{"compound": "reduced-density amorphous InGaZnO4 (ρ = 4.75 g cm⁻³)", "system": "Ga atom (bonded to 4 O at 1.81 to 1.90 Å) (the lower in coupling of 2 such), non-defective cell, melt-quench realization 1", "method": "LAK on r²SCAN geometries", "remark": "such values missed their lab check; a learned potential made the glass", "gallium-71 quadrupolar coupling C_Q [MHz]": -18.5}